DFT results

r2SCAN+D3(BJ) gives SnMoS3Te (space group #156) (remark: doubtful) a density of electronic states g(E) within roughly 0.2 eV on either side of the Fermi level of 0.315 states/eV per atom.
r2SCAN+rVV10 gives Zr3AgZn2 (space group #123) (-1.6% biaxial strain parallel to (001)) a cell volume per atom of 18.6 A^3/atom.
DFT-r2SCAN predicts that Ba2NiSbO6 (space group Fm-3m) has a computed energy gap of 0.00 eV.
DFT-r2SCAN predicts that MgSbSe2I (space group #12) (uniaxial strain ∥ [100]: +1.6%) (remark: without LO-TO splitting) has an ω_max(Γ) of 261 cm-1.
DFT-HSE06 gives KLi2Ag2NBr2 (space group R-3m) a computed energy gap of 1.55 eV.
LDA (VWN) gives Ta2Mo3 (space group #166) a density of electronic states g(E) within roughly 0.2 eV on either side of the Fermi level of 0.494 states/eV per atom.
DFT-PBEsol predicts that BaSrMg4Au2Ag2 (space group #38) has an E_f of -0.41 eV atom⁻¹.
WC gives Sr5S4Se (space group #12) a computed energy gap of 2.18 eV.
DFT-HSE06 predicts that Rb3NbSe3Te (space group #160) has a harmonic mean of the directional hole effective masses of 1.530 mₑ.
WC predicts that Ti3NiPd2Ge3 (space group Amm2) has a density of electronic states g(E) within roughly 0.4 eV on either side of the Fermi level of 0.675 states/eV per atom.
MACE-MPA-0 (machine-learned potential) gives PbSi3CGe3 (space group Pmm2) a softest optical mode frequency at q = 0 (negative if unstable) of 52.96 cm-1.
DFT-HSE06 predicts that Nb2CuCS2 (space group #156) has a computed energy gap of 0.00 eV.
sX-LDA gives In (space group #194) (initial structure: P63/mmc) (remark: doubtful: it includes the strain energy of another functional's geometry) an energy relative to the I4/mmm phase of 1.30 meV per atom.
LDA+U gives Rb2CaCl4 (space group #139) a mean high-frequency relative permittivity of 2.542, a direction-averaged n(0) of 1.594 and an optical birefringence (extraordinary minus ordinary) of 0.000.
r2SCAN+rVV10 gives TlCuS (space group #129) (lattice fixed to that of TlCuSe) (remark: without LO-TO splitting) an ω_max(Γ) of 255 cm-1.
DFT-r2SCAN gives L12 PtCu3 (uniaxial strain ∥ [110]: +1%) a cell volume per atom of 12.5 A^3/atom.